formula; symmetry; case; method; result
ZnGa₂P₂S; Pmn2₁, orthorhombic; -; a search for surface states (r²SCAN); "calculated energy range of the band gap covered by surface states 0.07 eV; calculated extent of occupied surface states into the band gap 0.00 eV; calculated extension of empty surface states into the gap from the conduction band edge 0.07 eV"
ZrTe; P-6m2; -; r²SCAN+rVV10; "ρ_calc 7.57 g cm⁻³; energy relative to the most stable decomposition products -52 meV per atom; cohesive energy per atom 5.32 eV atom⁻¹; density of states at the Fermi energy 0.12 per eV per atom"
Ti3Sn2O8; R-3m; -; HSE; "calculated smallest direct band-gap energy E_g,dir 2.32 eV; calculated E_g (with SOC) 2.30 eV"
TaPt₂; Pnma, orthorhombic; (101) surface plane; r²SCAN; surface formation energy 2.33 J m-2